Simulation summary

Ni$_{3}$Pd$_{3}$S$_{8}$ in R$\bar{3}$m / DFT (r2SCAN) / site moments (Ni): 0.29 μB
Ti2Co5AlB2 in P4/mbm / DFT (r2SCAN) / site moments (Ti): -0.08 μB / site moments (B): -0.03 μB
FeNi7Pd2 in P2/m / DFT (r2SCAN) / site moments (Fe): 3.17 μB / site moments (Pd): 0.22 μB
YbGeF$_{7}$ in P2$_{1}$ / DFT (r2SCAN) / site moments (Yb): 0.97 μB
CrRu$_{3}$Al$_{2}$ in Cmmm / DFT (r2SCAN) / site moments (Cr): 1.56 μB
Pd$_{13}$Pt$_{2}$ in P$\bar{1}$ / DFT (r2SCAN) / site moments (Pt): 0.55 μB
RbReF$_{6}$ in R$\bar{3}$m / DFT (r2SCAN) / site moments (Re): 0.91 μB / site moments (F): 0.06 μB
SrEuCdO$_{2}$Cl$_{2}$ in Cm / DFT (r2SCAN) / site moments (Eu): 6.65 μB
NiRhIr in C2/m / DFT (r2SCAN) / site moments (Ni): 0.61 μB / site moments (Rh): 0.31 μB / site moments (Ir): 0.16 μB
ScNi2Rh in P4/mmm / DFT (r2SCAN) / site moments (Sc): -0.10 μB / site moments (Ni): 0.57 μB / site moments (Rh): 0.29 μB
EuY$_{2}$F$_{8}$ in Cm / DFT (r2SCAN) / site moments (Eu): 6.82 μB
FrEuSb in P4/nmm / r2SCAN+rVV10 / site moments (Eu): 6.92 μB / site moments (Sb): -0.07 μB
Hf$_{5}$FeCo$_{4}$ in P4/mmm / DFT (r2SCAN) / site moments (Fe): 1.26 μB
Cs$_{2}$Ce$_{2}$PaSe$_{6}$ in C2/m / r2SCAN+rVV10 / site moments (Ce): 1.01 μB / site moments (Pa): -0.97 μB
La3MgFe8 in R3m / DFT (r2SCAN) / site moments (Mg): -0.18 μB
Mn6VO12 in R-3 / r2SCAN+U / site moments (Mn): 3.32 μB / site moments (V): 0.36 μB
α-ruthenium triiodide in R$\bar{3}$ / r2SCAN+rVV10 / site moments (Ru): 0.62 μB / site moments (I): 0.07 μB
Fe$_{2}$CoRhN in P4/mmm / DFT (r2SCAN) / site moments (Fe): 2.81 μB / site moments (Co): 1.58 μB / site moments (Rh): 1.01 μB / site moments (N): 0.06 μB
Np$_{2}$AsSe in P4/mmm / DFT (r2SCAN) / site moments (As): -0.12 μB / site moments (Se): -0.03 μB
MgTaMoO$_{6}$ in P4$_{2}$nm / r2SCAN+U / site moments (Mo): 0.56 μB
Pu$_{2}$O(PO$_{4}$)$_{2}$ in Cmce / DFT (r2SCAN) / site moments (Pu): 3.42 μB
Ba$_{2}$MnGaSe$_{5}$ in Cmc2$_{1}$ / r2SCAN+rVV10 / site moments (Mn): 3.91 μB
CsCaUBr6 in P-31c / r2SCAN+U / site moments (U): 2.79 μB
MnNi$_{2}$Pd in P4/mmm / DFT (r2SCAN) / site moments (Mn): 3.79 μB / site moments (Ni): 0.78 μB / site moments (Pd): 0.29 μB